Formula & Symmetry & Functional & Remark & Result \\
\hline
As1 Sm1 Te1 & Pnma & r2SCAN+rVV10 & - & C44 46.2 GPa; C55 40.6 GPa; C66 71.2 GPa \\
NiO2 & R-3m & r2SCAN+U+rVV10 & - & C11 393 GPa; C12 94.2 GPa; C13 23.1 GPa; C33 51.6 GPa; C44 12.2 GPa; C14 -2.7 GPa \\
Nb1 Ta3 V8 & P3m1 & r²SCAN & - & C11 288 GPa; C12 169 GPa; C13 164 GPa; C33 293 GPa; C44 46.5 GPa; C14 0.5 GPa \\
Cu3TiS4 & I-42m & r²SCAN & - & C11 97.2 GPa; C12 77.9 GPa; C13 78.6 GPa; C33 102 GPa; C44 18.4 GPa; C66 20.0 GPa \\
BaC2O4·H2O & C2/m & r²SCAN & - & C11 76.1 GPa; C12 25.1 GPa; C13 31.6 GPa; C22 129 GPa; C23 23.5 GPa; C33 65.9 GPa \\
Pd2IrTe4 & C2/m & r²SCAN & elastically unstable & C44 1.8 GPa; C55 26.0 GPa; C66 20.6 GPa; C15 -14.7 GPa; C25 1.7 GPa; C35 3.0 GPa \\
C22H18CoN2O10 & P-1 & r2SCAN+rVV10 & - & C11 32.6 GPa; C12 22.6 GPa; C13 22.3 GPa; C22 80.5 GPa; C23 56.7 GPa; C33 107 GPa \\
C1 Co2 P2 Sr2 & C2/m & r²SCAN & - & C44 52.6 GPa; C55 49.6 GPa; C66 45.0 GPa; C15 -2.1 GPa; C25 15.7 GPa; C35 -14.0 GPa \\
C4H14CaN2O7 & P-1 & r2SCAN+rVV10 & - & C24 -6.2 GPa; C25 4.3 GPa; C26 3.4 GPa; C34 -2.7 GPa; C35 7.9 GPa; C36 0.4 GPa \\
TlHCO2 & Pnna & r²SCAN & - & C44 15.7 GPa; C55 3.6 GPa; C66 5.8 GPa \\
As1 Bi2 La4 Se1 & P2/m & r2SCAN+rVV10 & - & C11 107 GPa; C12 33.1 GPa; C13 47.5 GPa; C22 108 GPa; C23 47.6 GPa; C33 92.1 GPa \\
Ag1 Mg2 Pd3 & P4/mmm & r²SCAN & - & C11 153 GPa; C12 81.0 GPa; C13 111 GPa; C33 123 GPa; C44 71.7 GPa; C66 59.4 GPa \\
Ba1 Ni1 Sn1 & C2/m & r²SCAN & - & C11 44.6 GPa; C12 20.8 GPa; C13 11.5 GPa; C22 108 GPa; C23 22.2 GPa; C33 51.7 GPa \\
Ca3 Ga4 Mg2 & C2/m & r²SCAN & - & C44 37.3 GPa; C55 26.4 GPa; C66 43.4 GPa; C15 -7.9 GPa; C25 2.2 GPa; C35 -9.9 GPa \\
Er2Si2O7 & C2/m & r²SCAN & - & C46 28.5 GPa \\
Ca2InSbO6 & C2/m & r²SCAN & - & C46 -2.4 GPa \\
Ca3 Ge1 & Cmcm & r²SCAN & - & C44 14.5 GPa; C55 25.9 GPa; C66 21.6 GPa \\
Ca4Al6CrO16 & I-4 & r²SCAN & - & C16 -1.1 GPa \\
BaMn2FeSi2O9 & C2 & r2SCAN+U & - & C11 128 GPa; C12 65.9 GPa; C13 65.4 GPa; C22 243 GPa; C23 90.3 GPa; C33 255 GPa \\
Ba1 Pd4 Si2 Sr1 & P-6m2 & r²SCAN & - & C11 129 GPa; C12 79.0 GPa; C13 43.0 GPa; C33 99.8 GPa; C44 16.2 GPa \\
Pt1 Se4 V1 & Cm & r2SCAN+rVV10 & - & C11 40.9 GPa; C12 17.2 GPa; C13 16.6 GPa; C22 138 GPa; C23 37.3 GPa; C33 117 GPa \\
Hf4 N5 Ti1 & R-3m & r²SCAN & - & C11 493 GPa; C12 148 GPa; C13 191 GPa; C33 458 GPa; C44 203 GPa; C14 43.0 GPa \\
YFeRhSi2 & I-4m2 & r²SCAN & - & C11 240 GPa; C12 107 GPa; C13 82.4 GPa; C33 194 GPa; C44 94.6 GPa; C66 81.8 GPa \\
Ca2 F8 Ga1 In1 & P2/m & r²SCAN & - & C11 71.1 GPa; C12 34.6 GPa; C13 47.4 GPa; C22 127 GPa; C23 41.4 GPa; C33 74.9 GPa \\